Simulation summary

According to r2SCAN+rVV10, a shorted capacitor of wurtzite Al0.67Sc0.33N (0001) between W(110) electrodes (8 cation planes thick, ordered alloy with zigzag chains of the rarer cation, bcc W strained to fit the film, abrupt single-domain model, with 2/3 N added for each outermost cation at its top interface) (remark: not checked against measurements; an electrode reconstructed) has a Δ[(φ_n,top + φ_n,bottom)/2] between polarization states (up − down) of -0.19 eV, a ΔE (P_up state minus P_down state) of -1.60 J/m^2 and a first-order estimate of the voltage applied to the top electrode for equal stability of both polarities of 0.74 V. According to DFT (r2SCAN), a lithium–iron defect pair (Li_{Ga}–Fe_{Ga}) in wurtzite GaN [P63mc, hexagonal] (charge -2, Cs symmetry, local vibrational mode: the 3rd highest of 9, mainly a stretch of N-Li, in a phonon gap) (remark: its lab check passed, but had no case like this) has a harmonic frequency of 524 1/cm and a harmonic vibrational frequency with one ¹⁴N atom 2.02 Å from the defect's Li replaced by ¹⁵N of 520 1/cm. At the HSE06 (partly with r2SCAN force constants) + T-matrix level, C on Hf's site in monoclinic HfO2 [P21/c] (charge -4, C relaxed off the site, like an interstitial beside a vacancy) (remark: not checked against measurements; the defect's scattering is probably a little low; a charged defect's resonance can depend on the cell's size; the host's anharmonic force constants fit less well than usual) shows a ν_res, lowest resonant scattering frequency of phonons, sharp or broad, from phase shifts of 3.0 THz. At the r2SCAN molecular dynamics level, the recoil ejection of Si from the surface of rearranged form of bare β-Si3N4(0001) (kick along the outward normal to the Si atom, which has 4 Si-N bonds to the surface and lies 0.61 Å below the highest atom, 1.50 nm² cell at 0 K, one trajectory after a recoil of 19.68 eV) shows a surface-normal KE of Si (t = 43.07 fs) of 4.14 eV, a surface-normal KE of Si (t = 53.1 fs) of 2.95 eV, a surface-normal KE of Si (t = 66.2 fs) of 1.87 eV, a surface-normal KE of Si (t = 80.64 fs) of 1.21 eV and a surface-normal KE of Si (t = 100.58 fs) of 0.88 eV. At the hybrid DFT (HSE06) level, interstitial Cu near the interface of amorphous HfO2 on amorphous In3GaZn2O8 (0.5 Å into the amorphous In3GaZn2O8 from interface 2, bonded to 4 O + 1 Zn at charge +3, bonded to 2 O + 1 Zn at charge +1) (remark: one site in one model; includes a wider rearrangement of the stack; not converged with the cell's size) shows an effective U for charge state +2 of 1.78 eV. According to DFT (r2SCAN), P on In's site next to P on In's site in zinc-blende InP [F-43m] (charge +2, Cs symmetry, local vibrational mode: the 2nd highest of 12 found about its light atoms, shared by the defect's P and P) (remark: the defect has a further local mode, which wasn't calculated; further local modes may be missing; may depend on the cell's size and k-points) has a fraction of the mode's kinetic energy on one P atom 2.23 Å from the defect P atom of 0.03, an E_kin(atom)/E_kin(mode) for P at 2.29 Å from the defect's P (higher ratio of 2 such atoms) of 0.03, a fractional contribution to the mode kinetic energy from the lesser contributor of 2 phosphorus atoms 2.29 Å from the defect's phosphorus of 0.02 and a tilt of the vibration direction away from a ⟨111⟩ axis for the defect P with the shorter separation from its nearest P of 10 degrees. At the HISS level, near-interfacial V_O in an amorphous HfO2/SiO2 bilayer, both layers amorphous (0.3 angstroms inside the HfO2 (amorphous) from interface 1) (remark: one site in one model; the glass itself may hold the carrier; the same calculation in HSE06 missed its lab check) shows an ε(0/-1) − E_VBM, a-HfO2 of 5.57 eV and an ε(-1/-2) − E_VBM, a-HfO2 of 5.71 eV. At the r2SCAN on HSE06 geometries level, a titanium–carbon defect pair (Ti_{Zr}–C_{O}) in monoclinic O2Zr [P21/c, monoclinic] (charge -1, spin 1/2, on the O site with 4 Zr at a mean 2.21 Å, about C1 symmetry, nucleus: O with 3 Zr at 2.10 to 2.23 Å and 1 Ti at 2.42 Å, 2.66 Å from the atom with the most spin) (remark: this charge is never the stable one; in a test radical the isotropic part was over 25% off the all-electron value) shows an isotropic ¹⁷O hyperfine constant A_iso of -16.1 MHz and a ¹⁷O dipolar hyperfine coupling T (A∥ = a_iso + 2T) of -4.24 MHz.